Simulation summary

HfCl4 adsorbed on a full inhibitor layer of hexafluoroacetylacetone (enol) (bound by Hhfac + OH* → C5HO2F6* + H2O; 2.5 per nm²), less one molecule per cell, on a-HfO2 with a surface OH coverage of 6.7 per nm² (1.19 nm² periodic slab model) was studied in rev-vdW-DF2//r2SCAN+rVV10 (remark: not checked against measurements; includes a rearrangement of the surface; one patch of a glass that a learned potential made; the reference layer relaxed to a lower form), where its molecular adsorption energy, E(surface + molecule) − E(surface) − E(molecule) equals -1.07 eV.